{"formula": "Ba3 Cu6 Sb8 Th3", "sg": "R3", "case": "temperature: 300, bands: hse06, carriers: holes, doping: 19", "xc": "perturbation theory (r2SCAN)", "ε_∞ used in AMSET": 22.0}
{"formula": "Ag2 Cu1 Ta1 Te4", "sg": "P-42m", "case": "temperature: 600, bands: hse06, carriers: holes, doping: 19", "xc": "perturbation theory (r2SCAN)", "ε_∞ used in AMSET": 7.0}